Simulation summary

Q: What does DFT (PBEsol) give for Sc3CuS3Te2 (space group P-62m)?
A: The average volume per atom is 31.9 Å³ per atom.

Task: estimate the DFT (PBE) result for Zn4SbB3O10 (space group Cm) (+2% uniaxial deformation along [100]).
Answer: lattice parameter along the a axis 8.161 Å, unit-cell parameter b 16.32 Å, c-axis lattice parameter 3.388 Å, mass density 4.404 g/cm3, nearest-neighbor distance averaged over all atoms 1.589 Å and distance from boron to the closest atom in its first coordination shell 1.377 Å

Q: What does DFT (PBEsol) give for ordered In0.5Ga0.5Se0.5Te0.5 (space group Fmmm) (uniaxial strain ∥ [010]: +1.5%, transverse dimensions constant)?
A: The nearest-neighbor distance averaged over all atoms is 2.700 Å, the distance from gallium to the closest atom in its first coordination shell is 2.448 Å and the d_max from Ga to its first coordination shell is 2.648 Å.

Q: What does DFT (PBEsol) give for NiCoRuAl3 (space group P4mm)?
A: The density of electronic states g(E) within roughly 0.2 eV on either side of the Fermi level is 0.403 states/eV per atom.